bare Si(111), with adatoms and rest atoms (2×2), surface Si atom (bonded to 2 Si, and to C of the adsorbate; 0.3 Å above the adsorbate-free surface's top heavy atom) beside intact adsorbed pyridine, coverage 0.65 per nm² by r2SCAN ΔSCF on r2SCAN+rVV10 geometries (remark: the real surface's full reconstruction is left out) → binding energy E_b of the silicon 2p3/2 level with respect to the vacuum level of the surface without adsorbates (calibrated to one measured line) 104.37 eV, Si 2p3/2 binding energy shift relative to the substrate peak 0.29 eV, ΔBE_initial(Si 2p3/2) vs. substrate peak 0.43 eV, Si 2p3/2 final-state shift vs. the substrate line -0.14 eV